r²SCAN on r²SCAN+rVV10 geometries gives an M-phase (P21/c) ZrO₂ (111) film with 6 layers of metal ions and vacuum on both sides (without passivation, 1 La at Zr sites and 1 H interstitials per 49 Å² cell, dopants in the outermost cation layer) (remark: the same calculation in r2SCAN+rVV10 missed its lab check) a dopant segregation energy (mid-film reference, negative when segregation is favored) of -2.540 eV per La.
r²SCAN + T-matrix and Boltzmann transport gives Ir on C's site in 4H-SiC (P63mc) (4H polytype, quasi-cubic (k) C site, charge -1, Ir relaxed off the site, no free-carrier scattering, 1e20 defects/cm³, averaged over directions) (remark: this method missed its lab check on dopants that give free carriers; the defect's scattering is probably a little low) a LTC at 300 K with a 20 nm boundary MFP of 23.1 W/(m K), a LTC at 300 K with a 100 nm boundary MFP of 44.4 W/(m K) and a LTC at 300 K with a 1000 nm boundary MFP of 64.2 W/(m K).